compound & case & method & remark & Cl 2p3/2 BE (vs. E$_{vac}$ of the adsorbate-free surface, one-point calibration to experiment) [eV] \\
\hline
chlorine-passivated Si(100)-2×1 surface with a single Cl on every dimer atom & surface Cl atom (bonded to Si; 0.2 Å below the adsorbate-free surface's top heavy atom) beside reacted Zr(NMe2)4 (split into C6H18ClN3Zr (with Cl from the slab, with no bond to the surface) and C2H6N (on Si)), adsorption density 0.85 nm⁻² & HSE06 ΔSCF on r2SCAN+rVV10 geometries & its lab check passed, but had no case like this; other products may be lower & 204.54 \\